Calculated properties

When a neutral Ni vacancy in LuNi4Cd [F-43m] (24-atom cell) is calculated with DFT (r2SCAN), the near-Fermi-level density of states (DOS, window half-width ≈ 0.4 eV) is 0.845 states/eV per atom.
When the (010) facet of orthorhombic FePt3V2 [Cmmm] (11.3 Å film) is calculated with DFT (r2SCAN) (remark: not the ground state; doubtful: the run may have ended in a false, metastable or unconverged electronic or spin state), the electron work function is 4.53 eV.
When a neutral P-site vacancy (9-fold site) in hexagonal P4Ru6Sc [P-6m2] (33-atom cell) is calculated with DFT (r2SCAN), the near-Fermi-level density of states (DOS, window half-width ≈ 0.4 eV) is 0.617 states/eV per atom.
We ran r²SCAN+SOC on Zn substituting for Pd (12-fold site) in Pd8AuSn6 [R-3] (1 in 16) and found that its near-Fermi-level density of states (DOS, window half-width ≈ 0.4 eV) is 0.333 states/eV per atom.